Computed values

| Compound | Case | Method | Length of the Al–P bond to the leaving group [angstrom] |
|---|---|---|---|
| third intermediate in the aqueous oxidation of the Al-P bond of Al(OH)2(H2O)-PH2 (a cluster model of AlP) by H2O2 | 3 further explicit waters, etchant at 1 mol/L, multistep oxidation; at this point: with the bond whole and a new group other than water on the metal | B3LYP-D4/C-PCM | 2.808 |